r2SCAN predicts that Sc3RhPd2Sn3 [P-62m] has an imaginary part of the interband dielectric function at 3 eV of 19 and an imaginary part of the interband dielectric function at 5 eV of 8.9.
r2SCAN gives CaPd2Zn4 [P42/mnm] an imaginary part of the interband dielectric function at 3 eV of 10 and an imaginary part of the interband dielectric function at 5 eV of 5.0.
r2SCAN predicts that Ti3Ta2Mn3 [Immm] has an imaginary part of the interband dielectric function at 0.5 eV of 71, an imaginary part of the interband dielectric function at 0.75 eV of 49, an imaginary part of the interband dielectric function at 1 eV of 34, an imaginary part of the interband dielectric function at 1.25 eV of 27, an imaginary part of the interband dielectric function at 1.5 eV of 21 and an imaginary part of the interband dielectric function at 2 eV of 19.
r2SCAN gives Ti4MoC5 [R-3m] an imaginary part of the interband dielectric function at 3 eV of 23 and an imaginary part of the interband dielectric function at 5 eV of 12.
r²SCAN+rVV10 predicts that La4AsS3 [Pm-3m] has an imaginary part of the interband dielectric function at 0.5 eV of 11, an imaginary part of the interband dielectric function at 0.75 eV of 2.4, an imaginary part of the interband dielectric function at 1 eV of 1.6, an imaginary part of the interband dielectric function at 1.25 eV of 1.3, an imaginary part of the interband dielectric function at 1.5 eV of 1.1 and an imaginary part of the interband dielectric function at 2 eV of 1.7.
r2SCAN predicts that Fe3Ni2Pd [Cmmm] has an imaginary part of the interband dielectric function at 0.5 eV of 16, an imaginary part of the interband dielectric function at 0.75 eV of 7.8, an imaginary part of the interband dielectric function at 1 eV of 10, an imaginary part of the interband dielectric function at 1.25 eV of 17, an imaginary part of the interband dielectric function at 1.5 eV of 26 and an imaginary part of the interband dielectric function at 2 eV of 27.
r2SCAN gives Nb3Cu3C [Fd-3m] an imaginary part of the interband dielectric function at 3 eV of 17 and an imaginary part of the interband dielectric function at 5 eV of 9.5.
r2SCAN predicts that VMn2B4 [Immm] has an imaginary part of the interband dielectric function at 0.5 eV of 43, an imaginary part of the interband dielectric function at 0.75 eV of 34, an imaginary part of the interband dielectric function at 1 eV of 32, an imaginary part of the interband dielectric function at 1.25 eV of 30, an imaginary part of the interband dielectric function at 1.5 eV of 27 and an imaginary part of the interband dielectric function at 2 eV of 22.
r2SCAN predicts that Ta5Ga2Sn [Fmmm] has an imaginary part of the interband dielectric function at 0.5 eV of 64, an imaginary part of the interband dielectric function at 0.75 eV of 32, an imaginary part of the interband dielectric function at 1 eV of 28, an imaginary part of the interband dielectric function at 1.25 eV of 28, an imaginary part of the interband dielectric function at 1.5 eV of 24 and an imaginary part of the interband dielectric function at 2 eV of 21.
r2SCAN predicts that Ca3Ag2InAl6 [R-3m] has an imaginary part of the interband dielectric function at 0.5 eV of 85, an imaginary part of the interband dielectric function at 0.75 eV of 53, an imaginary part of the interband dielectric function at 1 eV of 35, an imaginary part of the interband dielectric function at 1.25 eV of 28, an imaginary part of the interband dielectric function at 1.5 eV of 24 and an imaginary part of the interband dielectric function at 2 eV of 20.
r2SCAN predicts that ScPt6Sb [P4/mmm] has an imaginary part of the interband dielectric function at 3 eV of 21 and an imaginary part of the interband dielectric function at 5 eV of 9.0.
r2SCAN predicts that HfNb2In [P4/mmm] has an imaginary part of the interband dielectric function at 0.5 eV of 56, an imaginary part of the interband dielectric function at 0.75 eV of 62, an imaginary part of the interband dielectric function at 1 eV of 38, an imaginary part of the interband dielectric function at 1.25 eV of 30, an imaginary part of the interband dielectric function at 1.5 eV of 27 and an imaginary part of the interband dielectric function at 2 eV of 23.